First-principles data

crystal; symmetry; theory; electron effective mass [m_0]
tetragonal francium cesium scandium fluoride FrCs₂ScF₆; No. 87; PBEsol; 0.44
monoclinic Sr₂MnHgO₂Se₂; No. 8; r2SCAN+rVV10; 0.23
Al5P2As2Sb; R3m; r2SCAN; 0.33
trigonal sodium iridium sulfide NaIrS₂; No. 164; GAM; 0.42